compound, symmetry, system, method, result
Pd11V, Cmmm, "(010) surface plane, thickness t = 5.8 Å", HSEsol, density of electronic states g(E) within roughly 0.2 eV on either side of the Fermi level 0.726 states/eV per atom
B1 YS, -, "(001) surface plane, thickness t = 16.4 Å", HSE06, density of electronic states g(E) within roughly 0.2 eV on either side of the Fermi level 0.334 states/eV per atom
Sn2In2Ag3, C2/m, "(110) surface plane, thickness t = 9.0 Å", HSE06, density of electronic states g(E) within roughly 0.2 eV on either side of the Fermi level 0.307 states/eV per atom
Al8Cr, I4/mmm, "(001) surface plane, thickness t = 5.9 Å", HSE06, density of electronic states g(E) within roughly 0.2 eV on either side of the Fermi level 0.450 states/eV per atom; spin polarization P close to the Fermi level -6.81 %; largest single-site spin moment (m_max) 4.022 μB
Hf5C4N, C2/m, -, r²SCAN+D3(BJ), density of electronic states g(E) within roughly 0.2 eV on either side of the Fermi level 0.141 states/eV per atom
La2Rh2Au, Cmmm, "(110) surface, 11.4 Å film", PBEsol, density of electronic states g(E) within roughly 0.2 eV on either side of the Fermi level 0.589 states/eV per atom
PtIrBa6, R-3, "(10-10) surface plane, thickness t = 11.0 Å", r2SCAN, density of electronic states g(E) within roughly 0.2 eV on either side of the Fermi level 0.797 states/eV per atom
CaYRh2, P4/mmm, -, LDA, density of electronic states g(E) within roughly 0.2 eV on either side of the Fermi level 0.383 states/eV per atom; Fermi velocity averaged over the Fermi surface 7.433 10⁵ m/s
IrCo7, R-3m, "(11-20) surface, 3.8 Å film", PBEsol, density of electronic states g(E) within roughly 0.2 eV on either side of the Fermi level 1.576 states/eV per atom; spin polarization P close to the Fermi level -61.32 %; largest single-site spin moment (m_max) 1.932 μB
Y3Se2, R-3m, -, r²SCAN-L, density of electronic states g(E) within roughly 0.2 eV on either side of the Fermi level 0.880 states/eV per atom
Bi2HgSn2, P4/mbm, -, HSE06, density of electronic states g(E) within roughly 0.2 eV on either side of the Fermi level 0.412 states/eV per atom
Sc3Zr, P-6m2, "(11-20) surface, 8.1 Å film", HISS, density of electronic states g(E) within roughly 0.2 eV on either side of the Fermi level 0.973 states/eV per atom